Simulation summary

When InBAsP(100) surface (space group Pmn2_1) (3.7 Å film) is calculated with HSE06@PBE, the calculated band gap is 2.0 eV.